Calculations on BaNiPtGe2 (#119) with r²SCAN yield a shortest Ni–Ge distance of 2.43 angstrom, a shortest Pt–Ge distance of 2.43 angstrom and a shortest Ba–Ge distance of 3.51 angstrom.